DFT results

Calculations on trigonal SnZn₆Ca₂ [P3̄m1, no. 164] with DFT (r2SCAN) yield a smallest zinc–zinc separation d_min of 2.53 Å, a nearest-neighbour Zn–Sn distance of 2.83 Å and a nearest-neighbour Ca–Zn distance of 3.15 Å.